Simulation summary

Task: estimate the r²SCAN + spin-orbit coupling result for electron carriers in hexagonal PrAgSn [P6$_{3}$mc] (remark: The undoped crystal's own electrons and holes change the coefficient by 10 μV/K or more up to 10²¹ per cm³ at 300 K, up to 10²¹ at 600 K and up to 10²¹ at 900 K, and the second set's often at heavier doping and lower temperature too. Those values hang on the overlap, and on giving electrons and holes the same relaxation time. r2SCAN can close a real gap. In the DFT code and without spin-orbit coupling, HSE06 gives these bands no gap).
Answer: Seebeck coefficient (1e+18 cm⁻³ doping, 600 K) -30 uV/K, Seebeck coefficient (1e+19 cm⁻³ doping, 600 K) -31 uV/K, Seebeck coefficient (1e+20 cm⁻³ doping, 600 K) -34 uV/K and Seebeck coefficient (1e+21 cm⁻³ doping, 600 K) -42 uV/K

Task: estimate the HSE06 + spin-orbit coupling result for hole carriers in FeB-type HfSi.
Answer: Seebeck coefficient (1e+18 cm⁻³ doping, 600 K) -30 uV/K, Seebeck coefficient (1e+19 cm⁻³ doping, 600 K) -30 uV/K, Seebeck coefficient (1e+20 cm⁻³ doping, 600 K) -27 uV/K and Seebeck coefficient (1e+21 cm⁻³ doping, 600 K) 19 uV/K

Task: estimate the r²SCAN + spin-orbit coupling result for electrons in MoO3 [Pc].
Answer: Seebeck coefficient (1e+18 cm⁻³ doping, 600 K) -632 uV/K, Seebeck coefficient (1e+19 cm⁻³ doping, 600 K) -434 uV/K, Seebeck coefficient (1e+20 cm⁻³ doping, 600 K) -236 uV/K and Seebeck coefficient (1e+21 cm⁻³ doping, 600 K) -56 uV/K

Q: What does r²SCAN + spin-orbit coupling give for electron carriers in tetragonal YAgTe$_{2}$ [P-42$_{1}$m] (remark: The undoped crystal's own electrons and holes change the coefficient by 10 μV/K or more up to 10¹⁸ per cm³ at 900 K, and the second set's often at heavier doping and lower temperature too. Those values hang on the gap, and on giving electrons and holes the same relaxation time. r2SCAN usually makes a gap too narrow. HSE06 gives these bands a gap of 1.38 eV)?
A: The Seebeck coefficient (1e+18 cm⁻³ doping, 600 K) is -598 uV/K, the Seebeck coefficient (1e+19 cm⁻³ doping, 600 K) is -403 uV/K, the Seebeck coefficient (1e+20 cm⁻³ doping, 600 K) is -228 uV/K and the Seebeck coefficient (1e+21 cm⁻³ doping, 600 K) is -105 uV/K.

Task: estimate the HSE06 + spin-orbit coupling result for hole carriers in trigonal YBiTeO$_{6}$ [P-31c].
Answer: Seebeck coefficient (1e+18 cm⁻³ doping, 600 K) 521 uV/K, Seebeck coefficient (1e+19 cm⁻³ doping, 600 K) 326 uV/K, Seebeck coefficient (1e+20 cm⁻³ doping, 600 K) 159 uV/K and Seebeck coefficient (1e+21 cm⁻³ doping, 600 K) 79 uV/K

Q: What does r²SCAN + spin-orbit coupling give for electron carriers in trigonal ZnO [P3m1]?
A: The Seebeck coefficient (1e+18 cm⁻³ doping, 600 K) is -374 uV/K, the Seebeck coefficient (1e+19 cm⁻³ doping, 600 K) is -188 uV/K and the Seebeck coefficient (1e+20 cm⁻³ doping, 600 K) is -65 uV/K.

Task: estimate the HSE06 + spin-orbit coupling result for hole carriers in triclinic K$_{2}$H$_{7}$P$_{3}$O$_{9}$ [P-1] (remark: The holes are so heavy that they may hop rather than move in bands, which the calculation assumes).
Answer: Seebeck coefficient (1e+18 cm⁻³ doping, 600 K) 782 uV/K, Seebeck coefficient (1e+19 cm⁻³ doping, 600 K) 583 uV/K, Seebeck coefficient (1e+20 cm⁻³ doping, 600 K) 385 uV/K and Seebeck coefficient (1e+21 cm⁻³ doping, 600 K) 186 uV/K

Task: estimate the r²SCAN + spin-orbit coupling result for hole carriers in tetragonal Cd$_{5}$TeS$_{4}$ [I-4m2] (remark: The undoped crystal's own electrons and holes change the coefficient by 10 μV/K or more up to 10¹⁸ per cm³ at 900 K, and the second set's often at heavier doping and lower temperature too. Those values hang on the gap, and on giving electrons and holes the same relaxation time. r2SCAN usually makes a gap too narrow. HSE06 gives these bands a gap of 1.21 eV).
Answer: Seebeck coefficient (1e+18 cm⁻³ doping, 600 K) 662 uV/K, Seebeck coefficient (1e+19 cm⁻³ doping, 600 K) 466 uV/K, Seebeck coefficient (1e+20 cm⁻³ doping, 600 K) 281 uV/K and Seebeck coefficient (1e+21 cm⁻³ doping, 600 K) 97 uV/K